DFT results

cubic perovskite BaNbO3 (Pm-3m) (face: (1 0 0), rich: Ba) was studied in DFT-r2SCAN, where its minimum surface energy among (100) terminations at the Ba-rich end of the chemical potential range equals 0.48 J m-2.